r2SCAN+rVV10 run on a free-standing (011) film of 8 cation layers cut from polar orthorhombic (Pca21) Hf0.5Zr0.5O2, polar axis c, Hf and Zr in alternate planes, with 4 H2O taken up on each face per 37 Å² cell (remark: not checked against measurements; the bare film is only metastable; some molecules are loosely bound and turn easily; sensitive to the arrangement of H) finished: change in ionisation energy from the bare film (from the bulk band edge, mean of both faces) = -0.40 eV